DFT results

compound, symmetry, case, method, optical absorption threshold at 10 per micron [eV], reflectance R at λ = 589 nm [%], index of refraction at 589 nm, extinction coefficient at 589 nm, index of refraction at 193 nm, extinction coefficient at 193 nm
Lu2Pt2O7, Fd-3m, "-3.6% biaxial strain in the (111) plane, other dimensions held", DFT (PBEsol), 3.064, 24.91, 2.993, 0.009, 2.167, 1.280